Computed values

1. hydroxylated alpha-phase Al2O3 (0001) with 15.3 × 10¹⁴ bridging OH groups per cm², Cl atom (bonded to Hf; accepting an H bond from O; one of 4 alike) of intact adsorbed HfCl4, coverage 0.73 per nm²: PBEsol ΔSCF on r²SCAN+rVV10 geometries (remark: its lab check passed, but had no case like this) Cl 2p3/2 core-electron binding energy (CEBE) from the adsorbate-free substrate's vacuum level on a scale anchored to one measured line 202.20 eV
2. Mo (molybdenum) (space group Im-3m, cubic), Se solute atom at an Mo lattice site, coherent TB on (112),: DFT (r2SCAN) Bader charge on Se at the site closest to the fault plane -0.90 e, dNN(Se), site closest to fault plane 2.72 Å, QTAIM charge of Se at a site remote from the fault -0.89 e, distance between Se and its closest neighboring atom, far from the fault 2.742 Å, V_rel (far from the fault) -0.5 Å3
3. gas-phase EI fragmentation pathway CClBrI + e⁻ → CClBr + I⁺ + 2e⁻: ωB97M-V//ωB97X-D3(BJ) (remark: not checked against measurements) thermochemical threshold Eth(0 K) 11.90 eV
4. gas-phase ligand exchange between TaBr5 and AlI3 to form TaBr4I and AlBrI2: collision-limit rate theory on PBE0-D3(BJ)//ωB97X-D3(BJ) (remark: not checked against measurements; no saddle was found, and the real rate may be far lower) log10 of an upper limit on the rate constant (cm³ molecule⁻¹ s⁻¹) at 100 °C in the high-pressure limit -9.9, log10 of an upper limit on the rate constant (cm³ molecule⁻¹ s⁻¹) at 200 °C in the high-pressure limit -9.9, log10 of an upper limit on the rate constant (cm³ molecule⁻¹ s⁻¹) at 300 °C in the high-pressure limit -9.8, log10 of an upper limit on the rate constant (cm³ molecule⁻¹ s⁻¹) at 400 °C in the high-pressure limit -9.8
5. cubic gallium arsenide, point defect Pt_Ga, in the growth that favours it most, with chemical potentials relative to the elements of -0.94 eV for Pt and -0.48 eV for Ga: r²SCAN with HSE06 band edges (remark: not checked against measurements) formation energy in the 0 charge state with the Fermi level at the valence band maximum 2.35 eV, formation energy in the -1 charge state with the Fermi level at the valence band maximum 3.11 eV, formation energy in the -2 charge state with the Fermi level at the valence band maximum 4.29 eV, E_form (EF at midgap) 2.35 eV
6. monoclinic (P21/c) HfO2 with Gd on 3.12% of the cation sites and Nb on 3.12% of the cation sites, stress-free, one quasi-random Hf30GdNbO64 cell: r²SCAN+rVV10 density ρ 10.009 g/cm^3, effective polar phonon wavenumber 342 cm⁻¹
7. polar orthorhombic (Pca21) HfO2 with Si on 6.25% of the cation sites and uncompensated vacancies on 3.12% of the O sites, stress-free, one quasi-random Hf30Si2O62 cell, single domain, axis 1 the long one and 3 along the polarization as counted from fluorite: r²SCAN+rVV10 (remark: not checked against measurements) d33 piezoelectric coefficient -3.4 pm/V, d31 piezoelectric coefficient -2.2 pm/V, d32 piezoelectric coefficient -0.4 pm/V, d15 piezoelectric coefficient -2.6 pm/V, d24 piezoelectric coefficient 10.5 pm/V, clamped-film piezoelectric coefficient d33,f along c -4.23 pm/V
8. free-standing (011) slab of polar orthorhombic (Pca21) ZrO2 with 8 cation layers, polar axis c, at +1.5% biaxial strain, bare, faces named by its polarization as cut: r²SCAN+rVV10 (remark: not checked against measurements; the film left that phase as it relaxed, and what it became depends on the search) average bond length d_avg of O coordinated to 3 metal atoms at the surface with positive polarization charge 2.17 Å, ⟨q_Bader⟩ of O_3c at the positive polar surface -1.32 e